Crystal & Space group & Method & L* (CIELAB colour) & a* & b* (CIELAB color) & CIE 1976 a,b chroma \\
\hline
Ba2Pd6GaP & R-3m, #166 & r²SCAN & 74 & 1 & -3 & 3 \\